WSTe (space group F-43m), on the lattice of SnSTe by HSE12 => theoretical bandgap 0.0 eV
Ru5TiSi4 (space group P4/mmm) by HISS => theoretical bandgap 0.0 eV
ZrPd2O6 (space group P-31m), +0.5% uniaxial strain along [1-100] by ωB97X (remark: doubtful: the k-points may have missed a band edge, or a crossing of bands) => theoretical bandgap 7.7 eV
Al2NP (space group R3m), biaxially strained by -1.5% in the (0001) plane by rSCAN => theoretical bandgap 0.0 eV
SiC (space group Imm2), at 4 GPa by MGGAC => theoretical bandgap 0.7 eV; vs experiment: SiC (hexagonal, P63mc) at ambient pressure: band gap 2.99 eV (indirect)
HfV2Rh9 (space group P-3m1), biaxially strained by +0.8% in the (0001) plane by vdW-DF => theoretical bandgap 0.0 eV
tetragonal zircon BiVO4 (space group I41/amd), +1.6% biaxial strain in the (001) plane by HSE06 hybrid DFT => theoretical bandgap 3.9 eV
HfZr2TiN4 (space group Pmmm) by BEEF-vdW => theoretical bandgap 0.0 eV
InGa2P3 (space group I-4m2) by GAM => theoretical bandgap 1.5 eV
CdAlBiS (space group R3m) by B1WC (remark: doubtful: the run may have ended in a false, metastable or unconverged electronic or spin state) => theoretical bandgap 0.0 eV
Ca6Ni3Pd2Rh (space group Immm) by HISS => theoretical bandgap 0.0 eV
Y2Zn4AlGa3 (space group C222) by HSE06 hybrid DFT => theoretical bandgap 0.0 eV
Cd2Sn2As2BiSb (space group C2), P = 0.5 GPa by HSE06 hybrid DFT (remark: doubtful: the gap is so narrow that the bands may be crossed or inverted) => theoretical bandgap 0.1 eV
Ca2MgAsSb (space group Cmc21), P = 4 GPa by r2SCAN meta-GGA => theoretical bandgap 1.3 eV
WPt (space group Amm2) by HSE06 hybrid DFT => theoretical bandgap 0.0 eV
CrCuTe4 (space group P2/m), -3% biaxial strain in the (100) plane by PBEsol+DMFT => theoretical bandgap 0.0 eV